bixbyite In2O3 (Ia-3), N on O's site next to interstitial H, charge +1, spin 1/2, about C1 symmetry, nucleus: In with 5 O at 2.15 to 2.23 Å and 1 N at 2.19 Å, 2.19 Å from the atom with the most spin by DD-PBE0 on HSE06 geometries (remark: this charge is never the stable one; the sign means little, as η is near 1) -> ¹¹⁵In nuclear quadrupole coupling constant 122 MHz
GaInO4Zn (P2/m), substitutional Li impurity at the Zn site next to a vacant O site, Ga and Zn ordered in rows, charge 0, spin 1/2, on the O site with 3 In and 1 Zn at a mean 2.12 Å, about Cs symmetry, nucleus: In with 6 O at 2.14 to 2.21 Å, 5.79 Å from the atom with the most spin by r²SCAN on HSE06 geometries (remark: this charge is never the stable one) -> ¹¹⁵In nuclear quadrupole coupling constant 144 MHz, Voronoi spin population of the atom 0.002 electrons